Computed values

When Ta$_3$V (space group P2/m) ((001) biaxial strain, ε = +1.6%) is calculated with GGA-PBEsol, the lattice parameter along the a axis is 2.848 Å, the unit-cell parameter b is 4.592 Å, the unit-cell parameter c is 5.234 Å, the crystal density is 14.65 g cm⁻³, the mean distance to the closest neighbouring atom is 2.730 Å and the shortest center-to-vertex distance in the Ta coordination polyhedron is 2.718 Å.
When w-boron nitride is calculated with LDA, the lattice parameter along the a axis is 2.523 Å, the unit-cell parameter c is 4.175 Å, the crystal density is 3.580 g cm⁻³, the mean distance to the closest neighbouring atom is 1.548 Å, the shortest center-to-vertex distance in the B coordination polyhedron is 1.548 Å and the maximum distance from B to its first-shell neighbors is 1.563 Å. In the lab, it shows a = 2.55, c = 4.215 Å (wurtzite (B4), X-ray powder diffraction) and a density of 3.48 g/cm³ (wurtzite, 300 K).